| formula | space group | case | observed | functional | calculated maximum gap around the Fermi energy [eV] | calculated energy separation between the highest filled and lowest empty states [eV] |
|---|---|---|---|---|---|---|
| anatase HfO2 | I41/amd | neutral O vacancy, 30-atom cell | undoped HfO2 (monoclinic, P21/c): band gap 5.7 eV | HSE06@PBE | 3.783 | 2.384 |
| lithium zinc antimonide | Cmc21 | Cu dopant on a Zn site, sublattice concentration 1/8 | - | PBE | 0.418 | 0.000 |
| Mg2GaAl3O8 | C2/m | - | - | LDA | 3.624 | 3.624 |
| LaY2AlO6 | R3 | - | - | PBE0@PBE | 6.553 | 6.553 |